WC gives CsRbThPbS$_{4}$ (space group P2/m, no. 10) a calculated bandgap energy of 1.91 eV.

DFT (r2SCAN) predicts that Pt$_{8}$Ni$_{2}$ZnHg (space group I4/mmm, no. 139) has a net magnetic moment μ of 0.29 μB per atom.

DFT (LDA) predicts that MgCdCu$_{4}$O$_{6}$ (space group Pmm2, no. 25) has a formation enthalpy of -1.25 eV per atom.

revTPSS gives InAl$_{2}$PAs$_{2}$ (space group Cm, no. 8) an electron effective mass of 0.32 m₀.

DFT (PBEsol) predicts that Au$_{2}$AgAl (space group P4/mmm, no. 123) has an in-plane ρ$_{0}$ × λ (⊥ c) of 9.580 10⁻¹⁶ Ω m², an out-of-plane (c-axis) ρλ product of 12.24 10⁻¹⁶ Ω m² and a polycrystalline Poisson's ratio ν (Hill average) of 0.402.

hybrid DFT (HSE06) gives Nb$_{2}$Pt (space group I4/mcm, no. 140) a V/N of 17.5 A^3/atom.

DFT (r2SCAN) predicts that CdHgZn$_{2}$Te$_{4}$ (space group Amm2, no. 38) has an electron effective mass of 0.07 m₀.

hybrid DFT (HSE06) gives CsRbNa$_{2}$Ti$_{2}$O$_{6}$ (space group Amm2, no. 38) an average bond length from Rb to its 22 closest atoms of 3.412 Å.